{"compound": "monoclinic Ge2Sc2Te5", "space_group": "No. 12", "method": "r²SCAN+rVV10", "remark": "without spin-orbit coupling", "theoretical band gap [eV]": 0.07}
{"compound": "orthorhombic scandium platinum carbide (Sc3PtC4)", "space_group": "No. 71", "system": "(101) face", "method": "r2SCAN", "surface energy per unit area [J/m^2]": 1.96}
{"compound": "YC", "space_group": "C2/m", "method": "r²SCAN+rVV10", "remark": "the magnetic order is undecided", "net magnetization [μB per atom]": 0.09}
{"compound": "cubic sodium selenoantimonate", "system": "(100) face", "method": "r²SCAN+rVV10", "surface energy per unit area [J/m^2]": 0.34}
{"compound": "tetragonal thulium chromium oxide (Tm2Cr2O7)", "space_group": "No. 88", "method": "r²SCAN+U", "volume [A^3/atom]": 10.8}
{"compound": "tetragonal intermetallic MgPdCu", "space_group": "No. 139", "method": "r2SCAN", "theoretical band gap [eV]": 0.00}
{"compound": "trigonal copper rhenium chloride (Cu2ReCl6)", "space_group": "No. 163", "method": "HSE06", "theoretical band gap [eV]": 2.32}
{"compound": "monoclinic As3Ba2Fe2GeZn2", "space_group": "No. 6", "method": "r2SCAN", "incompressibility [GPa]": 56}
{"compound": "tetragonal S3Te2", "space_group": "No. 139", "method": "r²SCAN+rVV10", "volume [A^3/atom]": 25.4}
{"compound": "(AsF3)(BF3)", "space_group": "R3", "method": "r²SCAN+rVV10", "theoretical direct gap Eg^dir [eV]": 6.58}
{"compound": "orthorhombic calcium selenate", "space_group": "No. 74", "method": "r2SCAN", "ΔHf [eV per atom]": -1.78, "measured": "CaSeO4 (phase not stated): formation enthalpy = -1120 kJ/mol"}
{"compound": "tetragonal silver copper oxide (Ag2Cu2O3)", "space_group": "No. 141", "method": "r²SCAN+rVV10", "net magnetization [μB per atom]": 0.00}
{"compound": "monoclinic S3Si", "space_group": "No. 14", "method": "r²SCAN+rVV10", "volumetric mass density [g/cc]": 2.10, "energy above the lowest-energy combination of other phases [meV/atom]": 92, "cohesive energy Ec [eV per atom]": 3.98}
{"compound": "tetragonal intermetallic Hf2MnIn", "space_group": "No. 123", "system": "compare: mixture", "method": "LDA", "theoretical Kohn–Sham gap in the local-density approximation (LDA) [eV]": 0.00}
{"compound": "MnInO(AsO4)", "space_group": "Pnma", "method": "r²SCAN+U+rVV10", "volumetric mass density [g/cc]": 5.11, "energy above the lowest-energy combination of other phases [meV/atom]": 27}
{"compound": "GaVO4", "space_group": "P3121", "method": "HSE06", "theoretical direct gap Eg^dir [eV]": 5.39, "volumetric mass density [g/cc]": 3.06, "energy above the lowest-energy combination of other phases [meV/atom]": -22}